[ωB97M-V/SMD//B3LYP-D4 with no outer waters] water-solvated [GeCl(OH)(H2O)2] complex, sawhorse structure, 2S + 1 = 1: Wiberg index for the germanium–chlorine bond = 0.78, Ge–hydroxido Wiberg BO = 0.78, Ge–O(water) Wiberg bond order = 0.21